First-principles data

When Ag at the [1-100](11-21) STGB in hcp Ru (tilt axis [1-100], boundary plane (11-21)) (lowest-energy site, one solute atom per 0.84 nm²) is calculated with r2SCAN meta-GGA, the d_min(Ag-Ru) at the Ag solute is 2.60 Å, the Bader charge of the Ag solute is -0.12 e and the site volume of the Ag solute from Voronoi tessellation is 14.5 Å3.